trigonal ZrTaSe2Te2 in P-3m1, at 1.5 GPa by HSE06+D3(BJ) => volume 23 Å³/atom
rhombohedral YAlCO in R-3m by DFT-HSE06 => mean electron mass 0.40 m_e
tetragonal SrPd2ZnAl in I-4m2 by DFT-PBEsol => density of states within about 0.2 eV of the Fermi level 0.430 states/eV per atom, shear modulus (Hill average) 22.20 GPa, Young's modulus (Hill average) 61.05 GPa, elastic constant C11 107.2 GPa, elastic constant C12 52.29 GPa, elastic constant C13 77.76 GPa
monoclinic VAg in P21/m by mBEEF (remark: doubtful) => density of states within about 0.2 eV of the Fermi level 0.706 states/eV per atom, mean Fermi velocity 3.622 10⁵ m/s
Nb2Mo5 in C2/m, +1.5% biaxial strain in the (001) plane by DFT-r2SCAN => lattice constant a 10.26 Å, lattice constant b 3.238 Å, lattice constant c 7.040 Å, density 9.545 g/cm³, mean distance to the nearest neighbour 2.742 Å, shortest distance from Mo to its first shell of neighbours 2.735 Å
rhombohedral LaGe2BiO6 in R-3m by DFT-PBEsol => energy of formation -1.6 eV/atom
rhombohedral InAlSb2 in R3m, -2% biaxial strain in the (0001) plane by DFT-PBEsol => lowest optical phonon at the zone centre (negative if imaginary) 35.61 cm⁻¹
cubic CoNb in Pm-3m by DFT-PBEsol => net moment 0.8 μB/atom
TiAg2Al in P4/mmm by DFT (LDA) => density of states within about 0.2 eV of the Fermi level 0.952 states/eV per atom, mean Fermi velocity 3.839 10⁵ m/s, largest spin moment on one atom 0.000 μB
monoclinic TaMo3S7Se in Cm by rVV10 => calculated band gap 0.0 eV
Cd2HgSSe2 in P-3m1 by DFT-PBEsol => lowest optical phonon at the zone centre (negative if imaginary) -57.58 cm⁻¹, reflectance at 589 nm 36.01 %, refractive index at 589 nm 3.832, refractive index at 193 nm 1.079, extinction coefficient at 193 nm 1.797
orthorhombic Pb2CdSnTe4 in Imma, Imma order with 62% unlike pairs by DFT-r2SCAN => energy relative to the Cmmm order -12.66 meV/atom